With DFT (LDA), we obtain for CuCrTe2 [P-4m2] (+2% uniaxial strain along [100]) a D(E) averaged from about 0.2 eV below to about 0.2 eV above EF of 0.495 states/eV per atom, a spin polarization around the Fermi energy of 99.78 % and a maximum local spin moment of 2.887 μB.

With DFT (PBE), we obtain for a sheet of MoSnSe4 a D(E) averaged from about 0.2 eV below to about 0.2 eV above EF of 0.589 states/eV per atom.

Calculations on Na3Sb [Pmm2] ([010] axis strained uniaxially by +2.4%) with PBE+D3 (remark: doubtful) yield a D(E) averaged from about 0.2 eV below to about 0.2 eV above EF of 0.229 states/eV per atom and an average vF of 6.472 10⁵ m/s.

With vdW-DF-C09, we obtain for Ba3Al2Pb2 [Immm] (on the lattice of Ba3Al2Sn2) a D(E) averaged from about 0.2 eV below to about 0.2 eV above EF of 0.350 states/eV per atom.